First-principles data

According to LDA, XeC2O4F2 (No. 12) (-4.5% biaxial strain in the (100) plane) has a computed band gap of 2.89 eV.

At the B3LYP level, brookite (titanium(IV) oxide) (+2.25% shear strain between [010] and [001]) shows a computed band gap of 4.16 eV. In the lab, unstrained TiO2 (brookite, Pbca) shows a band gap of 3.2 eV.

At the HSE06 level, HP-bismuth sesquioxide (No. 159) shows a computed band gap of 2.61 eV. Experiment gives Bi2O3 (α, monoclinic, P21/c) a band gap of 2.8 eV.

At the vdW-DF-cx level, NiAg3La2 (No. 25) shows a computed band gap of 0.00 eV.

At the r2SCAN level, Zn4CdMg2O7 (No. 160) (-1.5% uniaxial strain along [0001]) shows a computed band gap of 0.96 eV.

At the HSE06 level, MgPbSnTe3 (P3m1) (+3% uniaxial strain along [0001], other dimensions held) shows a computed band gap of 0.37 eV.

At the HSE06+D3(BJ) level, C6H9N3S2 (No. 4) (-1.5% biaxial strain in the (001) plane) (remark: doubtful: the cell isn't fully relaxed) shows a computed band gap of 2.71 eV.

According to PBEsol, Pt6Pd2Si (No. 71) (-0.5% uniaxial strain along [010]) has a computed band gap of 0.00 eV.

At the HSE06 level, ordered Ga0.5Al0.5Se (No. 140) (+1% biaxial strain in the (001) plane) shows a computed band gap of 0.63 eV.

At the GFN1-xTB (tight binding) level, willemite-II Si3N4 (I-43d) (+1% biaxial strain in the (001) plane) shows a computed band gap of 4.48 eV. As measured, unstrained Si3N4 (amorphous) has a band gap of 5.0 eV (approximate value).

According to rVV10, n-butane (C4H10) (at 1 GPa) has a computed band gap of 7.06 eV.

According to PBEsol, Pd3Mg (No. 194) has a computed band gap of 0.00 eV.

According to HSE06+D3(BJ), elemental antimony (Sb) (No. 166) has a computed band gap of 0.00 eV. Measurements on Sb (amorphous) find a band gap of 0.1 eV.

According to r2SCAN+D3(BJ), C2Cl2FNS (P212121) has a computed band gap of 3.97 eV.

At the evGW0@r2SCAN level, ordered Ta1.5Nb0.5O5 (No. 1) (+3% uniaxial strain along [100]) shows a computed band gap of 4.71 eV.

At the HSE06 level, C14H24N2NiO15P4 (No. 15) (-2% biaxial strain in the (001) plane) shows a computed band gap of 4.10 eV.

According to M06, Cd2Ge2PAs3 (C2) (on the lattice of Hg2Ge2PAs3) has a computed band gap of 1.16 eV.

According to HSE06, Cs2CdClI3 (Immm) has a computed band gap of 2.78 eV.

According to EV93, Na4SeO5 (No. 79) (on the lattice of Na4TeO5) has a computed band gap of 1.93 eV.

According to LDA, 1T-titanium disulphide (+2% uniaxial strain along [0001]) has a computed band gap of 0.00 eV. As measured, unstrained TiS2 (C6 (CdI2 type), P-3m1) has an optical gap of 0.7 eV (298 K, near-stoichiometric, slightly Ti-rich).

According to r2SCAN, Ga2Al2N2PAs (No. 38) (Amm2 order with 67% unlike pairs) has a computed band gap of 0.00 eV.

According to HSE06+D3(BJ), ordered GaTe0.25Se0.75 (No. 8) (+0.8% uniaxial strain along [010]) has a computed band gap of 1.48 eV.

According to rMS-RPBEl, iron monoxide (FeO) (No. 139) (remark: not the ground state) has a computed band gap of 0.00 eV.

At the LDA level, K2TeAt6 (No. 87) shows a computed band gap of 1.21 eV.